DFT results

ordered Si$_{0.5}$Ge$_{0.5}$ (#1), bismuth atom occupying a silicon lattice site (BiSi) (site 6 of 7), 1 out of 14 by DFT (PBEsol) (remark: doubtful) → substitution energy 1.29 eV
Zr$_{4}$WZn$_{3}$ (#123) by optPBE-vdW → density of states within about 0.4 eV of the Fermi level 0.726 states/eV per atom